DFT results

* Ta2N (space group P-31m, trigonal), bound C–vacancy pair, with the vacancy on the Ta site,, C next to 5 Ta, host N displaced off the lattice sites: r2SCAN+rVV10 on rescaled r2SCAN geometries (remark: not checked against measurements; the lowest interstitial has a host atom off its site, which may take a high barrier to reach; in the undisturbed crystal it would dissolve less, bind to vacancies more strongly and perhaps move faster) interstitial C–vacancy binding energy without zero-point correction (positive = attractive) 0.18 eV, Eb(C–vacancy) for interstitial C (positive = bound, incl. r²SCAN ZPE) 0.19 eV
* Ti5Si3 (space group P63/mcm, hexagonal), bound C–vacancy pair, with the vacancy on the Ti site,, the lowest of the inequivalent Ti sites, C next to 5 Ti: PBEsol on rescaled r2SCAN geometries (remark: not checked against measurements; includes the vacancy's move to another kind of site; a site further from the vacancy may bind it more) interstitial C–vacancy binding energy without zero-point correction (positive = attractive) -1.53 eV, Eb(C–vacancy) for interstitial C (positive = bound, incl. r²SCAN ZPE) -1.53 eV
* Nb2N (space group P-31m, trigonal), bound C–vacancy pair, with the vacancy on the Nb site,, C next to 5 Nb and 2 N: r2SCAN+rVV10 on rescaled r2SCAN geometries (remark: not checked against measurements; the lowest interstitial has a host atom off its site, which may take a high barrier to reach; in the undisturbed crystal it would dissolve less, bind to vacancies more strongly and perhaps move faster; a site further from the vacancy may bind it more) interstitial C–vacancy binding energy without zero-point correction (positive = attractive) -0.08 eV, Eb(C–vacancy) for interstitial C (positive = bound, incl. r²SCAN ZPE) -0.07 eV
* Re (space group P63/mmc, hexagonal), C at a vacancy trap site, C next to 5 Re: r2SCAN+rVV10 on rescaled r2SCAN geometries (remark: not checked against measurements) interstitial C–vacancy binding energy without zero-point correction (positive = attractive) 0.56 eV, Eb(C–vacancy) for interstitial C (positive = bound, incl. r²SCAN ZPE) 0.58 eV